We ran r²SCAN+rVV10 on Rb6AtCl5 in C2/m and found that its m_e* is 0.40 m₀.

When Cd3CaRb4Br12 in Im-3m, no. 229 is calculated with r²SCAN+rVV10, the m_e* is 0.29 m₀.

We ran r²SCAN+rVV10 on ScBa3P3 in Pnma, no. 62 and found that its m_e* is 1.20 m₀.

When TiNaF5 in C2/c, no. 15 is calculated with r2SCAN meta-GGA, the m_e* is 6.10 m₀.

We ran r²SCAN+rVV10 on BaSrMgS3 in Pnma and found that its m_e* is 0.48 m₀.

We ran r²SCAN+U on TaCoBaO5 in C2/c, no. 15 and found that its m_e* is 20.00 m₀.

When SrBa5Te6 in C2/m, no. 12 is calculated with r²SCAN+rVV10, the m_e* is 0.38 m₀.

When CmOI in P4/nmm is calculated with r²SCAN+rVV10, the m_e* is 1.70 m₀.

We ran r²SCAN+U on LiCrF4 in I41md and found that its m_e* is 9.40 m₀.

We ran r2SCAN meta-GGA on Ca2Na4SiP4 in Cc, no. 9 and found that its m_e* is 0.38 m₀.

We ran r²SCAN+rVV10 on MgZnBr4 in C2/m and found that its m_e* is 0.39 m₀.

When PbBeSi2O6 in C2/c is calculated with r2SCAN meta-GGA, the m_e* is 1.30 m₀.

We ran r²SCAN+U on Ra3Nb2VO9 in P-3m1 and found that its m_e* is 1.10 m₀.

We ran r2SCAN meta-GGA on Sc2CHF in P3m1, no. 156 and found that its m_e* is 1.00 m₀.

When Lu2GeI2 in R-3m, no. 166 is calculated with r²SCAN+rVV10, the m_e* is 0.35 m₀.

We ran r²SCAN+rVV10 on Sn2Ba3P4 in P21/c, no. 14 and found that its m_e* is 0.72 m₀.

We ran r2SCAN meta-GGA on Rb3TcO3 in Cmcm and found that its m_e* is 47.00 m₀.

When ZnIn2O4 in Pnma is calculated with r2SCAN meta-GGA, the m_e* is 0.24 m₀.

When TbErGeBr2 in P3m1 is calculated with r²SCAN+rVV10, the m_e* is 0.30 m₀.

When SnZrSi2O7 in C2, no. 5 is calculated with r2SCAN meta-GGA, the m_e* is 1.40 m₀.

We ran r²SCAN+rVV10 on KN3H8 in C2221, no. 20 and found that its m_e* is 0.48 m₀.

We ran r²SCAN+rVV10 on Mo3Te4Se2 in P-6m2 and found that its m_e* is 0.69 m₀.

When AuCs5Br4 in I4/mmm, no. 139 is calculated with r²SCAN+rVV10, the m_e* is 0.51 m₀.

We ran r²SCAN+rVV10 on Ga3InTe4 in P63mc, no. 186 and found that its m_e* is 0.28 m₀.